Task: estimate the r2SCAN result for NaYCu2P2 (P-3m1).
Answer: theoretical density 4.65 g/cm3, decomposition energy (negative if stable) -17 meV atom⁻¹, cohesive energy Ec 4.15 eV atom⁻¹ and total density of states (TDOS) at EF 0.12 per eV per atom

As measured, Ta2B (I4/mcm) has a density of 15.18 g/cm³ (C16, tetragonal, calculated from the unit cell).
Task: estimate the r2SCAN result for ditantalum boride (I4/mcm).
Answer: theoretical density 15.19 g/cm3, decomposition energy (negative if stable) 33 meV atom⁻¹, cohesive energy Ec 7.95 eV atom⁻¹ and total density of states (TDOS) at EF 0.44 per eV per atom

Q: What does r2SCAN give for K2Lu3Zn6Ge4 (P3m1)?
A: The theoretical density is 6.40 g/cm3, the decomposition energy (negative if stable) is 61 meV atom⁻¹, the cohesive energy Ec is 3.01 eV atom⁻¹ and the total density of states (TDOS) at EF is 0.24 per eV per atom.

Q: What does r²SCAN+rVV10 give for Cs2GeCl4 (Cmcm)?
A: The theoretical density is 3.36 g/cm3, the decomposition energy (negative if stable) is 15 meV atom⁻¹ and the cohesive energy Ec is 3.35 eV atom⁻¹.

Q: What does r²SCAN+rVV10 give for Th2AsN2 (P-3m1)?
A: The theoretical density is 9.16 g/cm3, the decomposition energy (negative if stable) is 47 meV atom⁻¹, the cohesive energy Ec is 6.80 eV atom⁻¹ and the total density of states (TDOS) at EF is 0.54 per eV per atom.

Task: estimate the r²SCAN+rVV10 result for BiHfCl6 (P-1).
Answer: theoretical density 4.11 g/cm3, decomposition energy (negative if stable) 88 meV atom⁻¹ and cohesive energy Ec 3.81 eV atom⁻¹

Q: What does r2SCAN give for Sc2AsTe (P63/mmc)?
A: The theoretical density is 5.32 g/cm3, the decomposition energy (negative if stable) is -30 meV atom⁻¹, the cohesive energy Ec is 4.85 eV atom⁻¹ and the total density of states (TDOS) at EF is 0.54 per eV per atom.

Task: estimate the r²SCAN+rVV10 result for Sr2PbLaI3 (P4/mmm).
Answer: theoretical density 5.19 g/cm3, decomposition energy (negative if stable) 88 meV atom⁻¹, cohesive energy Ec 3.65 eV atom⁻¹ and total density of states (TDOS) at EF 0.05 per eV per atom

As measured, NaNbO3 (orthorhombic, Pbcm) has a density of 4.55 g/cm³.
Task: estimate the r2SCAN result for sodium niobium oxide (P-1).
Answer: theoretical density 4.03 g/cm3 and cohesive energy Ec 5.89 eV atom⁻¹

Q: What does r2SCAN give for Li6MgTiN4 (P-43m)?
A: The theoretical density is 2.51 g/cm3, the decomposition energy (negative if stable) is 60 meV atom⁻¹ and the cohesive energy Ec is 3.80 eV atom⁻¹.

Q: What does r²SCAN+D4 give for La2CCl2 (R-3m)?
A: The theoretical density is 4.53 g/cm3.

Q: What does r²SCAN+rVV10 give for LiPb2InSe4 (P2/m)?
A: The theoretical density is 7.09 g/cm3, the cohesive energy Ec is 3.43 eV atom⁻¹ and the total density of states (TDOS) at EF is 0.057 per eV per atom.

Task: estimate the r2SCAN result for Ba2(O2)F2 (C2/m).
Answer: theoretical density 5.28 g/cm3, decomposition energy (negative if stable) 20 meV atom⁻¹ and cohesive energy Ec 5.03 eV atom⁻¹

Task: estimate the r²SCAN+rVV10 result for NaBaHg2F5 (I4/mcm).
Answer: theoretical density 7.78 g/cm3, decomposition energy (negative if stable) 135 meV atom⁻¹ and cohesive energy Ec 3.58 eV atom⁻¹

Q: What does r2SCAN give for majindeite (Mg2Mo3O8)?
A: The theoretical density is 5.42 g/cm3, the decomposition energy (negative if stable) is -57 meV atom⁻¹ and the cohesive energy Ec is 5.74 eV atom⁻¹.

Task: estimate the r²SCAN+rVV10 result for SrNiSi (Pnma).
Answer: theoretical density 4.46 g/cm3, decomposition energy (negative if stable) 18 meV atom⁻¹, cohesive energy Ec 4.43 eV atom⁻¹ and total density of states (TDOS) at EF 0.51 per eV per atom

Experimentally, SrO2 (I4/mmm) has a density of 4.78 g/cm³.
Q: What does r2SCAN give for strontium dioxide (C2/c)?
A: The theoretical density is 4.54 g/cm3.

Task: estimate the r2SCAN result for Os4GeSi3 (R3).
Answer: theoretical density 13.81 g/cm3, decomposition energy (negative if stable) 53 meV atom⁻¹ and cohesive energy Ec 6.54 eV atom⁻¹

Measurements on Li2S (Fm-3m) find a density of 1.66 g/cm³ (given as specific gravity).
Task: estimate the LDA result for lithium sulphide (Fm-3m).
Answer: theoretical density 1.77 g/cm3

Task: estimate the r2SCAN result for PbPd2Te6 (P-3m1).
Answer: theoretical density 7.96 g/cm3, cohesive energy Ec 2.99 eV atom⁻¹ and total density of states (TDOS) at EF 0.452 per eV per atom

Q: What does r2SCAN give for Hf3Mo2ReGe3 (Amm2)?
A: The theoretical density is 12.41 g/cm3, the decomposition energy (negative if stable) is 67 meV atom⁻¹, the cohesive energy Ec is 6.03 eV atom⁻¹ and the total density of states (TDOS) at EF is 0.82 per eV per atom.

Q: What does r2SCAN give for RbNbWO6 (P212121)?
A: The theoretical density is 4.41 g/cm3, the decomposition energy (negative if stable) is 149 meV atom⁻¹ and the cohesive energy Ec is 6.03 eV atom⁻¹.

Task: estimate the r2SCAN result for YNiAsO (P4/nmm).
Answer: theoretical density 6.40 g/cm3, decomposition energy (negative if stable) 19 meV atom⁻¹, cohesive energy Ec 5.64 eV atom⁻¹ and total density of states (TDOS) at EF 0.37 per eV per atom

Task: estimate the r2SCAN result for BaPtC3 (P6/mmm).
Answer: theoretical density 7.50 g/cm3, cohesive energy Ec 6.49 eV atom⁻¹ and total density of states (TDOS) at EF 0.313 per eV per atom